First-principles data

the aqueous cleavage of the Si-N bond of Si(OH)3-NHSiH3 (a cluster model of silicon nitride) by water (helped by acetic acid), 3 further explicit waters, etchant at 1 mol/L, associative path by LC-ωPBE-D3(BJ)/SMD//B3LYP-D4 (remark: this method missed its lab check; ωB97M-V's Si-N barriers are far below those from measured etch rates) => ΔG‡ at 25 °C (maximum rise in G from the reactants or any prior minimum) 48.2 kJ/mol, base-10 logarithm of the per-bond Eyring rate in s⁻¹ at 25 °C and an etchant concentration of 1 mol L⁻¹ 4.3
the aqueous cleavage of the B-O bond of [B(OH)3-OSiH3]⁻ (a cluster model of borosilicate glass) by HF with H3O⁺, 3 further explicit waters, etchant at 1 mol/L, its parts already together, dissociative path by ωB97M-V/SMD//B3LYP-D4 (remark: this method missed its lab check) => ΔG‡ at 25 °C (maximum rise in G from the reactants or any prior minimum) 30.1 kJ/mol, log10 of the Eyring rate constant per bond (s⁻¹) at 25 °C and 1 M preassociated etchant 7.5